Simulation summary

| Compound | Symmetry | Functional | Remark | Formation enthalpy [eV per atom] |
|---|---|---|---|---|
| Ga3Al5As6Sb2 | R3m | WC | doubtful: it includes the strain energy of another functional's geometry | -0.31 |
| tetragonal MoRu2Si | P4/mmm | OFR2 | doubtful: it includes the strain energy of another functional's geometry | -0.34 |